First-principles data

| compound | space group | case | theory | remark | result |
|---|---|---|---|---|---|
| Rh7Yb4As6 | Im-3m, #229 | neutral vacancy on the As sublattice (V_As), 34-atom simulation cell | optPBE-vdW | doubtful; 4f moments left out | net spin moment of the cell 0.000 μB |
| Lu2TiO5 | P21/m | neutral O vacancy (next to 3 Lu and 1 Ti), 32-atom cell | DFT-HSE06 | - | theoretical widest gap near the Fermi level 3.217 eV; theoretical gap between filled and empty levels 1.545 eV |
| Al2InPSb2 | P3m1, #156 | - | DFT-r2SCAN | - | energy of formation -0.3 eV/atom |
| AgLaBaS3 | P21/m, #11 | neutral S antisite on the Ag site (S_Ag), 24-atom simulation cell | DFT-HSE06 | - | theoretical widest gap near the Fermi level 1.315 eV; theoretical gap between filled and empty levels 0.725 eV; net spin moment of the cell 1 μB; largest spin moment on one atom 0.269 μB |
| Zn3CdSe2Te2 (11-20) | P3m1, #156 | d_slab = 8.4 Å | rMS-RPBEl | - | theoretical band gap 1.9 eV |
| delafossite CuScO2 (11-20) | R-3m, #166 | d_slab = 6.4 Å | vdW-DF3-opt2 | doubtful: it includes the strain energy of another functional's geometry | surface energy 1.2 J/m2 |
| Sr2AgCu3P4 | P-4m2 | neutral Cu vacancy (4-fold site), 30-atom cell, from the pure elements | DFT-PBEsol | - | defect formation energy 0.7 eV |
| Li2TlBiCl6 | R-3 | neutral Tl interstitial, 30-atom cell, from the pure elements | r2SCAN+rVV10 | doubtful: it includes the strain energy of another functional's geometry | defect formation energy 0.6 eV |